Computed values

As measured, ZnTa2O6 (Pbcn) has a band gap of 4.36 eV. When zinc tantalate (ZnTa2O6) in P-3 is calculated with DD-r²SCANH with spin-orbit coupling, the calculated band gap is 5.7 eV.
When BaPdSe2 in Cmcm is calculated with r²SCANh, the V/N is 29 Å^3/atom.
When Heusler AlCu2Sc is calculated with r²SCAN, the V/N is 15 Å^3/atom.
When the (001) face of Mo3TcV4 in Pmmm is calculated with r²SCAN, the surface energy γ is 2.9 J/m².
We ran PBEsol on N2ScZr in Cmmm and found that its E_f is -2.0 eV/atom.
When CoMn4N4 in I4/mmm is calculated with r²SCAN, the density is 6.52 g/cm³, the signed distance to the hull of all other phases (positive above) is 57 meV per atom, the atomization energy per atom is 4.55 eV/atom and the density of states at the Fermi level is 0.32 per eV per atom.
When the (10-11) face of CFe3Zn in R-3m is calculated with r²SCAN, the surface energy γ is 1.9 J/m².
We ran r²SCAN+rVV10 on Ba6Bi3O in Cmc21 and found that its bulk modulus B is 23 GPa.
We ran r²SCAN+U+rVV10 on AlNaNi2O6 in Pnma and found that its bulk modulus B is 176 GPa.
When the (0001) face of BIr2Mo2 in P63/mmc (slab: large) is calculated with r²SCAN, the r²SCAN ΔE_ads(N) is -0.55 eV, the r²SCAN ΔE_ads(O) is 0.60 eV and the difference in adsorption energies (N minus O) at the r²SCAN level is -1.15 eV.
When the (11-1) face of Ge3O12Te2 in P21/c is calculated with r²SCAN, the surface energy γ is 1.1 J/m².
When Hf6O13Sn in P-1 is calculated with r²SCAN, the G is 75 GPa and the modulus of elasticity in tension is 195 GPa.